DFT results

## triclinic ordered Hf0.5Zr0.25Ti0.25SSe in #1
HSE06+D3(BJ) results
remark: doubtful: the cell and its end members may not have kept one structure
energy of mixing from HfZrS2Se2 and HfTiS2Se2 in the Cm structure: 5.428 meV/atom